First-principles data

PET-MAD-S 1.6 (machine-learned potential) predicts that Cd5S3Se2 [R3m] has a volume of 26.7 A^3/atom.
HSE06@PBE gives MgSn5O6 [Pm] (at 7.5 GPa) a calculated smallest direct gap of 1.395 eV.
r²SCAN predicts that Li₂NaRbO₂ [Pmn2₁, no. 31] (+2.4% uniaxial deformation along [001]) has an orientationally averaged effective hole mass (harmonic average) of 2.206 m_0.
PBE predicts that AsFeO3 [R3m] (+6.75% shear strain between [1-100] and [0001]) has a calculated energy gap of 0.93 eV.
PBE gives Ga₃InAs₂Sb₂ [Pm, no. 6] a calculated energy gap of 0.00 eV.
PBE+rVV10L predicts that Sr2NbAuO6 [Fm-3m] (remark: doubtful: it includes the strain energy of another functional's geometry) has an E_f of -2.08 eV per atom.
vdW-DF-cx gives Sc₂PbB₂S₇ [R32, no. 155] an orientationally averaged effective hole mass (harmonic average) of 1.341 m_0.
PET-OMat-S (machine-learned potential) gives AlNb₃C₂N₂ [Cm, no. 8] a volume of 11.0 A^3/atom.
HSE06@PBE gives Sn2GeSiO8 [Cmmm] (-1.2% uniaxial strain along [001]) a calculated energy gap of 3.36 eV.
MACE-MPA-0 (machine-learned potential) gives PbSn3S4 [R-3m] a bulk elastic modulus of 55 GPa.
PBE predicts that NiFe₂ [I4/mmm, no. 139] (at 1.5 GPa) has a lattice parameter a of 2.488 Å, a lattice constant c of 11.08 Å, a crystal density of 8.248 g cm⁻³, a mean nearest-neighbour distance of 2.488 Å, a minimum distance from Ni to its nearest neighbors of 2.488 Å and a maximum first-shell bond length around nickel of 2.519 Å.
LDA predicts that AlGa₂N₃ [P3m1, no. 156] (shear strain of +2.25% between the [11̄00] and [0001] directions) has an orientationally averaged effective hole mass (harmonic average) of 0.453 m_0.
PBE+D4 gives Sb₄Ga₄P₅As₃ [Cm, no. 8] a D(E) averaged from about 0.4 eV below to about 0.4 eV above EF of 0.184 states/eV per atom.
LDA predicts that PdCoGeSi [P2₁, no. 4] (remark: doubtful: it includes the strain energy of another functional's geometry) has an E_f of -0.36 eV per atom.
PBE gives a sheet of ZrPbS2Se2 a D(E) averaged from about 0.2 eV below to about 0.2 eV above EF of 0.252 states/eV per atom.
PBEsol gives InCuB₂C₂ [P3̄m1, no. 164] a crystal density of 6.126 g cm⁻³, a mean nearest-neighbour distance of 1.939 Å, a lattice parameter a of 2.788 Å, a lattice constant c of 9.018 Å and a Cu-site bond length averaged over the 12 nearest neighbours of 2.405 Å.